DFT results

1. dhcp La: r²SCAN c44 11.1 GPa, c66 11.1 GPa
2. Pd (Fm-3m): r²SCAN c44 75.5 GPa, c66 75.5 GPa; vs experiment: C44 71.2 GPa (0 K, adiabatic)
3. PbBrF (P4/nmm): r²SCAN c44 20.2 GPa, c66 29.3 GPa
4. alpha-WB (I41/amd): r²SCAN c44 242 GPa, c66 269 GPa
5. TbIG (Tb₃Fe₅O₁₂): r²SCAN c44 75.4 GPa, c66 75.4 GPa
6. calcite-type CdCO₃: r²SCAN c44 36.0 GPa, c66 46.4 GPa
7. srebrodolskite (Ca₂Fe₂O₅): r²SCAN c44 68.0 GPa, c66 64.3 GPa
8. scheelite-type ZrGeO₄: r²SCAN c44 76.9 GPa, c66 106 GPa
9. antifluorite Be2B (Fm-3m): r²SCAN c44 142 GPa, c66 142 GPa